Computed values

Crystal & Space group & Case & Theory & Calculated band-gap energy [eV] \\
\hline
TiRe & - & (010) surface slab, about 9 Å thick ({110} on the underlying cubic axes), with Hf for the outermost Ti & RPBE & 0.00 \\
triclinic Ga$_{5}$AlP$_{5}$As & P1 & - & HSE06@PBE & 1.24 \\
orthorhombic BiSbS$_{2}$I$_{2}$ & Pmn2$_{1}$ & ultrathin sheet, 2 layers & PBE+D3(BJ) & 1.54 \\
orthorhombic In$_{2}$B$_{2}$AlSb$_{5}$ & C222$_{1}$ & - & DFT (r2SCAN) & 0.00 \\